Computed values

PBEsol ΔSCF on r2SCAN geometries gives Ag_{Ti} in rutile O2Ti (charge -3, atom: Ti with 6 O at 1.85 to 2.02 Å, 2.9 Å from the defect) (remark: such values missed their lab check, which had only other elements; less sure, as charge may have moved towards the hole) a ΔBE(Ti 2p) vs. defect-free bulk of -0.48 eV. RPBE//rev-vdW-DF2 gives CH3CH2O adsorbed on Rh(111) with a precoverage of 3.0 CH2CHCH2 nm⁻² (lateral cell area: 1.01 nm²) (remark: the same calculation in rev-vdW-DF2 missed its lab check on clean surfaces) a formation energy (gas-phase references: CH4, H2O, H2) of 2.87 eV and a change in E_ads with respect to the pristine surface (positive = less strongly bound) of 0.54 eV. HSE06 gives a nearest-neighbor Li_{Ga}–Fe_{Ga} pair in wurtzite GaN (charge 0, spin 5/2, about C1 symmetry, nucleus: Li with 4 N at 1.93 to 2.30 Å, part of the defect, 3.17 Å from the atom with the most spin) (remark: the ground state is unsure; may be spin-contaminated) an isotropic hyperfine constant a(⁷Li) of -0.48 MHz, an anisotropic ⁷Li hyperfine constant b (A∥ = a + 2b) of -0.74 MHz, a N↑ − N↓ in the atom's Voronoi cell of 0.014 electrons and a p-projected spin magnetization within the atom's PAW sphere of 0.001 electrons. rev-vdW-DF2//r2SCAN+rVV10 gives the reaction B(C2H5)3(g) + H* → B(C2H5)2* + C2H6(g) (exchange with a surface group; the molecule's C atom bonds to the surface group's H atom, and the rest of the molecule stays on the surface) at a surface N adatom on H-covered AlN(0001)-2×2 with N adatoms (1.00 nm² cell) (remark: not checked against measurements; includes a rearrangement of the surface) an E(pre-reaction complex) − E(surface) − E(gas-phase reactant) of -1.14 eV.